Q: What does DFT (r2SCAN) give for the (321) surface of Pb8Te (I4/mmm)?
A: The work function Φ is 3.98 eV.